Computed values

Formula & Symmetry & System & Theory & Remark & Result \\
\hline
w-aluminium nitride & - & Sc_Al–Ti_Al center, charge 0, spin 1/2, about Cs symmetry, nucleus: Ti with 4 N at 1.96 to 2.04 Å, part of the defect and with the most spin & PBEsol on HSE06 geometries & not checked against measurements & quadrupole coupling eQVzz/h of ⁴⁷Ti -26.5 MHz \\
rutile tin(IV) oxide & - & C_O center, 1 × 10²⁰ cm⁻³ defects in the -1 charge state, 1 unpaired electron each, excluding scattering by free carriers & r2SCAN + T-matrix and Boltzmann transport & this method missed its lab check on dopants that give free carriers; leaves out scattering by the defect's spin or reorientation & mean phonon-defect scattering rate from the mass change alone (1.5 THz) 0.00079 ns⁻¹; mean phonon-defect scattering rate from the mass change alone (2 THz) 0.0023 ns⁻¹; mean phonon-defect scattering rate from the mass change alone (3 THz) 0.010 ns⁻¹; mean phonon-defect scattering rate from the mass change alone (4 THz) 0.048 ns⁻¹; mean phonon-defect scattering rate from the mass change alone (6 THz) 0.66 ns⁻¹; mean phonon-defect scattering rate from the mass change alone (8 THz) 12 ns⁻¹ \\
wurtzite zinc monoxide & P6₃mc, #186 & Rh_Zn center, neutral charge state, spin moment 3 μB, defect density 1×10²⁰ cm⁻³, orientationally averaged & HSE06 (partly with r2SCAN force constants) + T-matrix and Boltzmann transport & the same calculation in r2SCAN missed its lab check; leaves out scattering by the defect's spin or reorientation & lattice thermal conductivity at 200 K 55.5 W/(m K); lattice thermal conductivity at 400 K 27.1 W/(m K); lattice thermal conductivity at 600 K 17.6 W/(m K) \\
Cu2O & Pn-3m & Cl on O's site next to a vacancy of O, in its lowest form at each charge & r2SCAN meta-GGA & not checked against measurements & lowest principal value of the elastic dipole (positive if it expands the crystal) (charge +1, Fermi level at the valence band top) -1.7 eV; middle principal value of the elastic dipole (positive if it expands the crystal) (charge +1, Fermi level at the valence band top) -0.9 eV; highest principal value of the elastic dipole (positive if it expands the crystal) (charge +1, Fermi level at the valence band top) -0.5 eV \\
monoclinic HfO2 & P21/c & Ca on Hf's site next to N on O's site, charge 0, spin 1/2, on the O site with 3 Hf at a mean 2.08 Å, about C1 symmetry, nucleus: O with 1 N at 1.37 Å, 2 Hf at 2.15 to 2.16 Å and 1 Ca at 2.37 Å, 1.37 Å from the atom with the most spin & r2SCAN on HSE06 geometries & in a test radical the isotropic part was over 25% off the all-electron value & isotropic ¹⁷O hyperfine coupling a -29.3 MHz; axial ¹⁷O hyperfine coupling b (A∥ = a + 2b) -30.7 MHz \\
freestanding GeO₂ thin film with (100) surfaces and 2 cation layers derived from the orthorhombic α-PbO₂-type structure (Pbcn) & - & 4.3 x 5.3 x 4.8 Å reference cell for hkl, uncovered surfaces & one-shot HSE06 on r2SCAN+rVV10 orbitals and geometries & not checked against measurements; the film left that phase as it relaxed, and what it became depends on the search & excess energy per surface area (mean of both faces, relative to the crystal) 1.407 J/m²; energy relative to the bulk rutile (P42/mnm) phase 1230.9 meV per cation \\
BN & F-43m & (110) surface, 19.1 Å slab, cut between atomic planes 1.28 Å apart, with B and N outermost on both sides, reconstructed in a cell of 2.55 × 7.22 Å, for the N atom 0.55 Å below the outermost atom & r2SCAN meta-GGA & - & Bader charge -2.26 e; shortest N-B distance 1.453 Å \\
reaction Ru(acac)2(CO)2* → Ru(CH3C(O)CC(CH3)O)(acac)(CO)2* + H* on Al-terminated RuAl(100) precovered with 2.5 CH3 per nm² & - & 1.61 nm² cell, acac: acetylacetonate & harmonic transition-state theory on rev-vdW-DF2 & this method missed its lab check on clean surfaces' barriers; the barrier may be far too high, as the path may not begin at the reactant's lowest pose; may be too fast, as any rise to the separated fragments isn't counted & log10 of the forward rate constant in s⁻¹ (200 °C) -1.2; log10 of the forward rate constant in s⁻¹ (300 °C) 1.3; log10 of the forward rate constant in s⁻¹ (400 °C) 3.0 \\